{"formula": "K3OBr", "sg": "P4/mbm", "case": "(100) surface, 7.3 Å film", "xc": "DFT-r2SCAN", "surface energy [J m-2]": 0.3}
{"formula": "Ti3MoNi2", "sg": "P4/mmm", "case": "(110) facet, 4.4 Å thin film", "xc": "SG4", "remark": "doubtful", "N(E) within ~0.2 eV of E_F [states/eV per atom]": 1.174}
{"formula": "Ag3Au", "sg": "Pmmn", "xc": "SG4", "N(E) within ~0.4 eV of E_F [states/eV per atom]": 0.282}
{"formula": "MnFe6Ga", "sg": "P-6m2", "xc": "DFT-r2SCAN", "remark": "doubtful", "average volume per atom [Å³ per atom]": 13}
{"formula": "Zr4Pd2BiSb5", "sg": "I-42m", "xc": "DFT-r2SCAN", "ΔH_f [eV per atom]": -0.6}
{"formula": "Pt5PbSi", "sg": "P4/mmm", "case": "neutral Pb interstitial, 28-atom cell, from the pure elements", "xc": "DFT-PBEsol", "energy of formation [eV]": 4.0}
{"formula": "AgCuTl2Cl6", "sg": "I4/mmm", "case": "neutral Cl vacancy (site 2 of 2), relative to the pure elements, supercell of 30 atoms", "xc": "DFT-r2SCAN", "remark": "doubtful: the cell's symmetry or starting geometry may have kept it from a lower structure", "energy of formation [eV]": 1.2}
{"formula": "Zr2Fe2In", "sg": "P4/mbm", "case": "Ti incorporated on the Zr sublattice, 1 out of 12", "xc": "PET-OMat-S (machine-learned potential)", "substitution energy E_sub [eV]": 0.3}